DFT results

Task: estimate the RPBE result for Ge diffusion along the Σ5 (210)[001] symmetric tilt grain boundary in fcc Al (remark: the same calculation in r2SCAN missed its lab check).
Answer: energy penalty for substitutional occupancy by Ge relative to its most stable state there 0.00 eV, energy of the Ge_Al–V_Al pair relative to the most stable Ge state there 0.35 eV and Ge interstitial(cy) energy relative to the Ge ground-state configuration there 0.19 eV